Simulation summary

When a neutral missing Nb atom (Va_Nb) (site 1 of 2) in Nb3V2N5 [P-6m2] (calculated in a cell of 40 atoms) is calculated with DFT-r2SCAN, the mean outward shift of the defect site's first shell of neighbours is 0.059 Å and the largest shift of a host atom is 0.162 Å. When a neutral missing Ru atom (v_Ru) (next to 6 Ru and 8 Ta) in Ta3Ru4Cu [Pmmm] (calculated in a cell of 32 atoms) is calculated with DFT-r2SCAN, the mean outward shift of the defect site's first shell of neighbours is -0.028 Å and the largest shift of a host atom is 0.083 Å. When a neutral Bi vacancy in AuNiBi2 [P-3m1] (36-atom cell) is calculated with DFT-r2SCAN, the mean outward shift of the defect site's first shell of neighbours is 0.029 Å and the largest shift of a host atom is 0.208 Å. We ran DFT-r2SCAN on a neutral missing Mo atom (v_Mo) (site 3 of 3) in WMo5N6 [R32] (calculated in a cell of 48 atoms) and found that its mean outward shift of the defect site's first shell of neighbours is 0.046 Å and its largest shift of a host atom is 0.119 Å. We ran DFT-r2SCAN on a neutral Fe-on-Ga antisite (next to 1 Fe, 1 Ga and 2 Ir) in Y2FeIrGa4 [Amm2] (32-atom cell) (remark: not the ground state) and found that its mean outward shift of the defect site's first shell of neighbours is 0.009 Å and its largest shift of a host atom is 0.197 Å. We ran DFT-r2SCAN on a neutral Si antisite on the Sn site (Si_Sn) (4-fold site) in Sn3Ge2SiN8 [Cm] (calculated in a cell of 28 atoms) and found that its mean outward shift of the defect site's first shell of neighbours is -0.189 Å and its largest shift of a host atom is 0.222 Å. When a neutral Y antisite on the Ag site (Y_Ag) in YAgS2 [P3m1] (calculated in a cell of 36 atoms) is calculated with DFT-r2SCAN, the mean outward shift of the defect site's first shell of neighbours is 0.010 Å and the largest shift of a host atom is 0.122 Å. When a neutral Cd antisite on the Te site (Cd_Te) (site 1 of 3) in MgCdSTe [P3m1] (calculated in a cell of 36 atoms) is calculated with DFT-PBEsol, the mean outward shift of the defect site's first shell of neighbours is 0.002 Å and the largest shift of a host atom is 0.867 Å. We ran DFT-r2SCAN on a neutral missing K atom (v_K) (10-fold site) in K5AuO2Te [P4/mmm] (calculated in a cell of 36 atoms) and found that its mean outward shift of the defect site's first shell of neighbours is 0.103 Å and its largest shift of a host atom is 0.218 Å. When a neutral In vacancy (site 1 of 2) in Zn3In2Ge3N8 [Cmm2] (32-atom cell) is calculated with DFT-r2SCAN (remark: doubtful: the cell, or its vacuum, may be too small for this result), the mean outward shift of the defect site's first shell of neighbours is 0.415 Å and the largest shift of a host atom is 0.877 Å. When a neutral Al vacancy (site 1 of 3) in Y2RhAl8 [P4/mmm] (33-atom cell) is calculated with DFT-r2SCAN, the mean outward shift of the defect site's first shell of neighbours is 0.007 Å and the largest shift of a host atom is 0.059 Å. We ran DFT-r2SCAN on a neutral F vacancy (site 1 of 2) in AgCu2BiF8 [I-4] (24-atom cell) and found that its mean outward shift of the defect site's first shell of neighbours is 0.045 Å and its largest shift of a host atom is 1.065 Å. When a neutral missing Ru atom (v_Ru) (next to 4 Al, 2 Co, 4 Ru and 4 Ta) in TaRu3Co2Al4 [Amm2] (calculated in a cell of 40 atoms) is calculated with DFT-PBEsol, the mean outward shift of the defect site's first shell of neighbours is -0.033 Å and the largest shift of a host atom is 0.092 Å. When a neutral S vacancy (6-fold site) in Sb2STe2 [Cm] (30-atom cell) is calculated with rev-vdW-DF2, the mean outward shift of the defect site's first shell of neighbours is -0.095 Å and the largest shift of a host atom is 0.358 Å. When a neutral Cu-on-Au antisite in AuCu3Zn4 [P4/mmm] (32-atom cell) is calculated with DFT-r2SCAN, the mean outward shift of the defect site's first shell of neighbours is -0.061 Å and the largest shift of a host atom is 0.061 Å. When a neutral Ni antisite on the Nb site (Ni_Nb) in Nb6NiAu [Pm-3] (calculated in a cell of 32 atoms) is calculated with DFT-r2SCAN, the mean outward shift of the defect site's first shell of neighbours is -0.027 Å and the largest shift of a host atom is 0.076 Å.